crystal & symmetry & theory & calculated E_gap [eV] \\
\hline
cubic perovskite KSnI₃ & - & AM05 & 0.31 \\
CsPbClI2 & Pmmm & GW (G0W0@PBE) & 3.52 \\